Simulation summary

| formula | space group | method | electron band mass [m0] |
|---|---|---|---|
| ordered MoS0.25Te1.75 | Pm | LDA | 0.61 |